Simulation summary

Q: What does r2SCAN+rVV10 give for the etch step (*N)ZrF3 + HF(g) → *NH + ZrF4(g) (HF breaking the last Zr-N back bond; once the site has reacted with 2 HF; Zr in place of the reacting Si atom; the site also has a dative bond to *NH2) on NH2/NH-terminated β-Si3N4(0001) (6.0 NH2/nm², 6.0 NH/nm²) (1.50 nm² cell)?
A: The Zr-F distance at the transition state (a bond that the reaction forms) is 2.69 Å, the N-H distance at the transition state (a bond that the reaction forms) is 1.40 Å, the scissile F–H bond length in the transition structure is 1.09 angstrom, the Zr-N distance at the transition state (a bond that the reaction breaks, shortest of 3) is 2.21 Å, the Zr-N distance at the transition state (a bond that the reaction breaks, longest of 3) is 2.68 Å and the TS imaginary frequency (lower bound) is 220 cm-1.